Simulation summary

Crystal & Space group & Method & Result \\
\hline
triclinic LaFeGe$_2$ & P$\bar{1}$ & r2SCAN meta-GGA & lanthanum electric field gradient (V$_{zz}$) -1.81 ×10²¹ V/m²; η of the EFG at La 0.71; magnitude of the La quadrupole coupling constant 9.00 MHz; highest La NQR frequency 1.83 MHz; iron electric field gradient (V$_{zz}$) 3.76 ×10²¹ V/m²; η of the EFG at Fe 0.45 \\
orthorhombic Ca$_3$PbS$_4$ & Pmmm & r2SCAN meta-GGA & lead electric field gradient (V$_{zz}$) -10.0 ×10²¹ V/m²; η of the EFG at Pb 0.05 \\
trigonal Ag$_2$Hf(PO$_4$)$_2$ & P$\bar{3}$ & r2SCAN meta-GGA & phosphorus electric field gradient (V$_{zz}$) -2.80 ×10²¹ V/m²; η of the EFG at P 0.00 \\
tetragonal Nb$_8$Zn & I4/mmm & r2SCAN meta-GGA & zinc electric field gradient (V$_{zz}$) -0.57 ×10²¹ V/m²; η of the EFG at Zn 0.00; magnitude of the Zn quadrupole coupling constant 1.69 MHz; highest Zn NQR frequency 0.507 MHz \\
orthorhombic Bi$_2$O$_2$(SeO$_4$) & Ccce & r2SCAN meta-GGA & bismuth electric field gradient (V$_{zz}$) 9.89 ×10²¹ V/m²; η of the EFG at Bi 0.70; magnitude of the Bi quadrupole coupling constant 101 MHz; highest Bi NQR frequency 16.1 MHz; selenium electric field gradient (V$_{zz}$) -2.18 ×10²¹ V/m²; η of the EFG at Se 0.05 \\
monoclinic C$_6$H$_6$ClNO$_2$S & Cc & r2SCAN+rVV10 & nitrogen electric field gradient (V$_{zz}$) -8.59 ×10²¹ V/m²; η of the EFG at N 0.48; magnitude of the N quadrupole coupling constant 4.24 MHz; highest N NQR frequency 3.69 MHz; sulfur electric field gradient (V$_{zz}$) 2.35 ×10²¹ V/m²; η of the EFG at S 0.05 \\
monoclinic Ag$_2$Zn$_8$Al$_3$ & P2/m & r2SCAN meta-GGA & silver electric field gradient (V$_{zz}$) -1.73 ×10²¹ V/m²; η of the EFG at Ag 0.73 \\
monoclinic SrAcTcN$_4$ & P2$_1$/m & r2SCAN meta-GGA & strontium electric field gradient (V$_{zz}$) -8.47 ×10²¹ V/m²; η of the EFG at Sr 0.67; magnitude of the Sr quadrupole coupling constant 62.5 MHz; highest Sr NQR frequency 10.0 MHz; actinium electric field gradient (V$_{zz}$) -29.8 ×10²¹ V/m²; η of the EFG at Ac 0.71 \\